monoclinic TiMo in C2/m, no. 12 was studied in r2SCAN meta-GGA, where its mean Ti-site bond distance (CN = 14) equals 2.934 Å.